Calculated properties

| formula | symmetry | system | method | remark | net magnetic moment μ [μB per atom] |
|---|---|---|---|---|---|
| Mn₂Fe₅Pd | Imm2, #44 | - | r2SCAN meta-GGA | not the ground state | 2.50 |
| TaRuCoGa | F4̄3m, #216 | - | HSE03 | - | 0.25 |
| Ba₂PdNiSb₂ | P6̄m2, #187 | - | HSE06 hybrid DFT | - | 0.05 |
| Mn3Pd7 | C2/m | spins ferromagnetic | DFT (PBEsol) | - | 1.34 |
| MoNi₃ | R3̄m, #166 | same cell size and shape as MoPd₃ | r2SCAN meta-GGA | doubtful: two programs disagree under PBEsol | 0.55 |
| CoRuCu16 | C2/m | - | DFT (PBEsol) | - | 0.09 |
| FrMnBi | P4/nmm, #129 | same cell size and shape as FrMnSb | SCAN0 | - | 0.00 |
| CaNiO3 | Pm-3m | - | MN15-L | doubtful | 0.14 |